crystal & space group & theory & remark & formation energy [eV/atom] \\
\hline
Pb2Si3 & R-3m & HSE06 & doubtful: it includes the strain energy of another functional's geometry & 0.4 \\
HfMo$_{2}$VC$_{4}$ & I4/mmm, tetragonal & r2SCAN & - & -0.3 \\
SrAg$_{2}$Se$_{2}$ & P-3m1, trigonal & vdW-DF3-opt1 & - & -0.9 \\
Gd$_{3}$ScN & Pm-3m, cubic & MACE-MPA-0 (machine-learned potential) & - & -0.6 \\